We ran HSE06 on cubic SrMnSn₃ (space group Pm-3m) (keeping the SrMnGa₃ lattice) and found that its computed band-gap energy is 0.0 eV.
When monoclinic Ni₂Cu (space group P2/m) is calculated with r2SCAN (remark: doubtful: it includes the strain energy of another functional's geometry), the formation energy per atom is 0.0 eV atom⁻¹.